Simulation summary

formula  symmetry  theory  formation enthalpy [eV/atom]
Zr5H8  I4/m  DFT (r2SCAN)  -0.58